Formula & Case & Theory & Remark & Result \\
\hline
pristine AlN(11-20) & neutral Ga atom on Al's site, in-plane supercell area of 1.07 nm² & r2SCAN+rVV10 & - & mean length of the Ga atom's bonds to the host (in the top atomic layer) 1.87 Å; mean length of the Ga atom's bonds to the host (in the second atomic layer) 1.94 Å; mean length of the Ga atom's bonds to the host (in the third atomic layer) 1.95 Å; mean length of the Ga atom's bonds to the host (in the fourth atomic layer) 1.94 Å; mean length of the Ga atom's bonds to the host (in the fifth atomic layer) 1.94 Å \\
clean AlAs(110) & reaction Ga (adatom) + Al (top layer) → Ga (top layer) + Al (adatom) (incorporation of an adatom), 1.36 nm² cell & r2SCAN+rVV10 & includes a rearrangement of the surface & ⟨r⟩ of the Ga–host bonds with Ga in the adatom position 2.87 Å \\
H-covered Si(001)-2×1, strained by +3.0% in its plane & neutral Ga atom on Si's site, 2.51 nm² cell & r2SCAN+rVV10 & - & average bond length between a Ga atom in the sixth atomic layer and its host neighbors 2.41 Å; mean length of the Ga atom's bonds to the host (in the ninth atomic layer) 2.41 Å; mean length of the Ga atom's bonds to the host (in the top atomic layer, without that site's H) 2.41 Å \\
clean (11-20) surface of InN & reaction Ga (adatom) + In (top layer) → Ga (top layer) + In (adatom) (incorporation of an adatom), A = 1.40 nm² per surface cell & r2SCAN+rVV10 & - & ⟨r⟩ of the Ga–host bonds with Ga in the adatom position 2.84 Å \\